Computed values

* molybdic oxide (Pc), holes in the valence band: r2SCAN with spin–orbit coupling maximum S²σ/τ at 300 K 8.3 ×10¹⁰ W/(m K² s), maximum S²σ/τ at 600 K 16 ×10¹⁰ W/(m K² s), maximum S²σ/τ at 900 K 23 ×10¹⁰ W/(m K² s)
* Ca3In2As4 (Pnnm), holes: r2SCAN with spin–orbit coupling (remark: The undoped crystal's own electrons and holes change the coefficient by 10 μV/K or more up to 10¹⁸ per cm³ at 900 K, and the second set's often at heavier doping and lower temperature too. Those values hang on the gap, and on giving electrons and holes the same relaxation time. r2SCAN usually makes a gap too narrow. HSE06 gives these bands a gap of 0.82 eV) maximum S²σ/τ at 300 K 2.8 ×10¹⁰ W/(m K² s), maximum S²σ/τ at 600 K 9.2 ×10¹⁰ W/(m K² s), maximum S²σ/τ at 900 K 18 ×10¹⁰ W/(m K² s)
* CaTiS3O12 (R3c), negative charge carriers (e⁻): r2SCAN with spin–orbit coupling (remark: The electrons are so heavy that they may hop rather than move in bands, which the calculation assumes) maximum S²σ/τ at 300 K 6.5 ×10¹⁰ W/(m K² s), maximum S²σ/τ at 600 K 5.2 ×10¹⁰ W/(m K² s), maximum S²σ/τ at 900 K 4.5 ×10¹⁰ W/(m K² s)
* In2Sr3O6 (I4/mmm), negative charge carriers (e⁻): r2SCAN with spin–orbit coupling maximum S²σ/τ at 300 K 2.6 ×10¹⁰ W/(m K² s), maximum S²σ/τ at 600 K 7.5 ×10¹⁰ W/(m K² s), maximum S²σ/τ at 900 K 13 ×10¹⁰ W/(m K² s)